First-principles data

compound	space group	method	net spin moment [μB per atom]
Hf₂CoCuSn₂	P4̄m2, No. 115	r2SCAN meta-GGA	0.0